Computed values

PET-OMAD-S (machine-learned potential) predicts that Cu₂InScO₄ [P2/m] has a volume of 13.1 Å³ per atom. r²SCAN gives TaNb₂WP₄ [Pmm2] a lattice constant a of 3.301 Å, a lattice constant b of 3.320 Å, a lattice constant c of 11.30 Å, a density of 9.046 g/cm³ and a mean distance to the nearest neighbour of 2.508 Å.